Simulation summary

| Crystal | Symmetry | Case | Method | Remark | Result |
|---|---|---|---|---|---|
| orthorhombic Pt6AuCu5 | Immm | (001) face, thickness t = 11.6 Å | r²SCAN+SOC | - | work function 5.25 eV |
| tetragonal Zn2InAl2 | I4/mmm | (100) face, thickness t = 5.9 Å | DFT-HSE06 | doubtful: it includes the strain energy of another functional's geometry | surface energy 0.89 J/m2 |